Calculated properties

DFT (r2SCAN) gives an O atom (bonded to 4 Zn; 2.66 Å from the defect) at interstitial H (charge +1; as a hydroxyl; nearest metals Zn at 2.4 Å, Zn at 2.4 Å, Zn at 2.5 Å, In at 2.7 Å and Zn at 2.7 Å) in amorphous In-Zn oxide (In:Zn = 1:5) (remark: not checked against measurements; a learned potential made the glass; without the cell's charged background, about 0.2 eV higher per unit of positive charge; with the core hole its sign may differ) a ΔEB(O 1s, initial state) with respect to the pristine-film O average of 0.14 eV and an O 1s binding energy shift in the initial-state approximation, relative to the same atom without the defect of 0.05 eV.

rev-vdW-DF2 gives the band of the Zr-N stretch of N bonded to two C and Zr (mixed with the skeletal bend at N bonded to two C and Zr; the lower in wavenumber of 2 such; one mode per cell) at the reacting site after the step O-SiMe3* + ZrCp(NMe2)3 → O-Zr(C5H5)(NMe2)2* + SiMe3(NMe2) (earlier: SiMe3(NMe2) binds at O-H and loses NMe2 as HNMe2) on SiO2(101) (α-cristobalite, 4.9 single silanols/nm²) (cell area 1.6 nm²) (remark: the product may have lower forms) an average length of the stretching bonds of 2.145 angstrom.

r2SCAN on r2SCAN+rVV10 geometries gives a C atom (bonded to H and 2 C, and to Ti of the surface) of intact adsorbed RuCp2 on clean (001) face of TiSi2 in the C54 structure (at a coverage of 0.64/nm²) (remark: the thin slab distorts; the surface is metastable, as it has a lower form; partly dissociated, with a bond stretched by over 18%; a bond of the surface opens) a ground-state q_Bader(C) of -0.31 e, a Bader charge on C in the core-hole state, including the charge of the hole of -1.32 e and an extra electrons in the adsorbate's Bader volumes with the core hole relative to the ground state (overestimate of charge transfer) of 0.65.

RPBE on r2SCAN+rVV10 geometries predicts that a shorted metal-ferroelectric-metal structure of Pca2_1 ZrO2(111) with Ru(0001) as top and bottom electrodes (6 cation planes thick, hcp Ru strained to fit the film, abrupt single-domain model, polarization counted from cubic fluorite, with 1/2 O removed for each outermost cation at its top interface, at the bottom electrode) (remark: the same calculation in r2SCAN+rVV10 missed its lab check; includes any change in the interface's bonding) has a ΔΦB for electrons (P away from electrode − P toward electrode) of -0.24 eV.

LAK on r2SCAN geometries predicts that an O atom (bonded to 1 In, 1 Ga and 1 Zn; to 2 In, 1 Ga and 1 Zn without the defect; 2.62 Å from the defect) at an O vacancy with one H 3.7 Å away (charge -1; as H on metal; the missing O was bonded to 1 In, 1 Ga and 1 Zn; the metals nearest to the vacant site are In at 2.2 Å, In at 2.6 Å, Ga at 3.3 Å, Zn at 3.6 Å and Ga at 3.8 Å) in In-Ga-Zn oxide (amorphous, 2:1:1 metal atomic ratio) (remark: such values missed their lab check; a learned potential made the glass; it may ionize in a larger cell; metals trap two of the electrons, and in HSE06 such forms are almost never as stable as charge +1; includes a lasting rearrangement of the glass) has an electric quadrupole coupling constant C_Q of the O-17 nucleus of 5.84 MHz.

RPBE on r2SCAN geometries gives dissolved Ni in HfC (Fm-3m) (rich limits set by the pure elements or spontaneous vacancies, ignoring other compounds) (remark: the same calculation in r2SCAN missed its lab check) an equilibrium Ea for C-vacancy-assisted diffusion from the ground-state site, Hf-rich of 2.72 eV and an activation energy for C-vacancy-mediated diffusion at equilibrium under C-rich conditions, referenced to the most stable site of 3.84 eV.

optB88-vdW//rev-vdW-DF2 gives CH3CH2OH* → CH3CHOH* + H* on Cp-precovered Ir(111) (1.9 Cp/nm²) (surface cell area 1.61 nm²) (remark: the same calculation in rev-vdW-DF2 missed its lab check on clean surfaces' barriers; the layer has a lower arrangement that the search missed; it binds differently on the clean surface; the clean surface's cell may differ in width) a transition-state energy relative to that on the clean surface, both referenced to the gas phase of 0.12 eV.

DD-RSH-CAM predicts that a Re dopant on an Y site (Re_Y) in Y3Al5O12 garnet has a zero-phonon line for electron capture in charge state +2 of 4.79 eV, a reorganisation energy λ for electron capture by a centre of charge +2 of 1.97 eV, an average phonon energy ⟨ħω⟩ for electron trapping at a defect of charge +2 of 60 meV, a lower-bound Huang-Rhys factor for capture of an electron by the defect with charge +2 of 33.0, a classical electron capture barrier ΔEb (initial charge +2) of 1.01 eV and an emission peak energy for radiative electron capture in charge state +2 of 2.82 eV.

G0W0@ωB97X-D3(BJ)//ωB97X-D3(BJ) predicts that gaseous SiH(NEt2) (name: (diethylamido)hydridosilicon) (remark: not checked against measurements) has an ionization energy of occupied level 14, counted from the highest, degenerate levels grouped of 21.1 eV, an ionization energy of occupied level 15, counted from the highest, degenerate levels grouped of 23.3 eV, an ionization energy of occupied level 16, counted from the highest, degenerate levels grouped of 24.6 eV and an ionization energy of occupied level 17, counted from the highest, degenerate levels grouped of 28.0 eV.

harmonic transition-state theory on r2SCAN+rVV10//rev-vdW-DF2 gives the H-elimination step cyclo[CH2CH2CH2CH2CHCH]* → cyclo[CH2CH2CH2CHCHCH]* + H* on an Pt(111) slab (remark: the same calculation in rev-vdW-DF2 missed its lab check on barriers) a lg(k_fwd/s⁻¹) at 200 °C of 8.5, a lg(k_fwd/s⁻¹) at 300 °C of 9.2, a lg(k_fwd/s⁻¹) at 400 °C of 9.7, a log₁₀(k_−1/s⁻¹), reverse step, per site with θ = 1 for each reacting adsorbate, T = 300 °C of 4.0 and a log10 γ at 300 °C, γ = reaction probability per gas-surface collision of 0.0.

hybrid DFT (HSE06) predicts that Ge_3≡Ge• plus F near the Ge(001) interface with nitrided GeO2 (0.9 Å from interface 2 on the Ge side) (remark: one site in one model; the site was built around H, so may be tight; a lower structure may be missing; not checked against measurements) has a F binding energy at fixed charge state q = 0 (free-atom reference, positive = bound) of 4.31 eV, an energy required to remove F as a free atom with EF at the top of the Ge valence band of 4.31 eV, an Eb vs. free F atom (EF at Ge midgap, positive if bound) of 4.04 eV and a dissociation energy to release a free F atom with the Fermi level at the CBM of Ge (positive if bound) of 3.71 eV.

r2SCAN+rVV10 gives the ZrSSe/SnSe2 heterobilayer (ZrSSe on top, ordered Se-Zr-S from the bottom) under interlayer sliding from AbC AbC to AbC BcA stacking (sites labeled bottom to top, uppercase for anions and lowercase for cations, strained to the same lattice parameter) (remark: not checked against measurements) an interlayer binding energy in AbC AbC stacking of 16.96 meV Å⁻², a sliding barrier relative to AbC AbC stacking of 22.59 meV per unit cell, an areal sliding energy barrier out of AbC AbC stacking of 1.833 meV Å⁻², an Eb for sliding from AbC BcA stacking of 8.28 meV per unit cell and an ideal interlayer shear strength for sliding from AbC AbC stacking of 369 MPa.

r2SCAN+rVV10//rev-vdW-DF2 predicts that the reaction H2O* + O* → 2 OH* on Al/Co-terminated CoAl(110) precovered with 6.6 AlCl per nm² (0.91 nm² cell) (remark: the same calculation in rev-vdW-DF2 missed its lab check on clean surfaces' barriers; the slab's lower magnetic state isn't used) has a reverse barrier height, Eb,rev, from products at infinite separation on the surface of 0.85 eV and a transition-state energy relative to that on the clean surface, both referenced to the gas phase of 0.57 eV.

CCSD(T)//PBE0-D3(BJ) predicts that the gas-phase reaction Fe(OAc)3 → Fe(OAc)2 + OAc (remark: not checked against measurements; the program warned about an electronic state) has a bond dissociation energy at 298 K (as an enthalpy) of 316.8 kJ mol⁻¹.

r2SCAN ΔSCF on r2SCAN+rVV10 geometries gives a surface Hf atom (bonded to 6 O, and to F of the adsorbate; 1.0 Å below the adsorbate-free surface's top heavy atom) beside reacted ClF3 (split into ClF2 (on Hf and O) and F (on Hf)) on hydroxylated monoclinic HfO2(001), with 7.6 bridging OH per nm² (coverage 0.95 per nm²) (remark: its lab check passed, but had no case like this; its calibration, in a metal, may not carry over; other products may be lower; less sure for a transition metal in a compound) a Hf 4f7/2 core ionization energy (relative to the vacuum level of the surface with no adsorbate, calibrated using one experimental peak) of 21.25 eV.

PW6B95-D3(BJ)//ωB97X-D3(BJ) gives the gas-phase reaction MoO(OH)3Cl + H2O → MoO(OH)4 + HCl (remark: the same calculation in ωB97M-V missed its lab check on activation energies; the saddle lies below the separated products) an enthalpy of activation at 298 K (singlet pathway, from separated reactants) of 7.4 kJ mol⁻¹.